{"compound": "MoO6Sr2W", "space_group": "P21/c", "method": "r²SCAN+U", "average net Bader charge per Sr atom [e]": 1.63, "average net Bader charge per W atom [e]": 2.82, "average net Bader charge per Mo atom [e]": 2.00, "average net Bader charge per O atom [e]": -1.35}
{"compound": "La3Pd2Sn4", "space_group": "C2/m", "method": "r²SCAN", "average net Bader charge per La atom [e]": 1.45, "average net Bader charge per Pd atom [e]": -0.85, "average net Bader charge per Sn atom [e]": -0.66}
{"compound": "BiHfPZr", "space_group": "P-3m1", "method": "r²SCAN", "average net Bader charge per Hf atom [e]": 1.59, "average net Bader charge per Zr atom [e]": 1.55, "average net Bader charge per Bi atom [e]": -1.17, "average net Bader charge per P atom [e]": -1.98}
{"compound": "Sr4Th3UN8", "space_group": "R-3m", "method": "r²SCAN", "average net Bader charge per Sr atom [e]": 1.39, "average net Bader charge per Th atom [e]": 2.28, "average net Bader charge per U atom [e]": 2.29, "average net Bader charge per N atom [e]": -1.84}
{"compound": "Ba2PbPuS5", "space_group": "Cmc21", "method": "r²SCAN+rVV10", "average net Bader charge per Ba atom [e]": 1.49, "average net Bader charge per Pb atom [e]": 0.98, "average net Bader charge per Pu atom [e]": 1.90, "average net Bader charge per S atom [e]": -1.17}
{"compound": "HfIrMgRu", "space_group": "F-43m", "method": "r²SCAN", "average net Bader charge per Mg atom [e]": 1.60, "average net Bader charge per Hf atom [e]": 1.67, "average net Bader charge per Ru atom [e]": -1.23, "average net Bader charge per Ir atom [e]": -2.04}
{"compound": "CrMnGa", "space_group": "I4mm", "method": "r²SCAN", "average net Bader charge per Cr atom [e]": 0.39, "average net Bader charge per Mn atom [e]": 0.13, "average net Bader charge per Ga atom [e]": -0.52}
{"compound": "Sc5Zr2", "space_group": "C2/c", "method": "r²SCAN", "average net Bader charge per Sc atom [e]": 0.86, "average net Bader charge per Zr atom [e]": -2.15}